Simulation summary

| Compound | Symmetry | Method | Remark | Result |
|---|---|---|---|---|
| hafnium carbide (Hf4C) | #221 | DFT (PBEsol) | without LO-TO splitting | highest Γ-point phonon frequency 532 cm-1 |
| ordered Sc2Se2.5S0.5 | #6 | HSE06 hybrid DFT | - | calculated E_g 1.92 eV |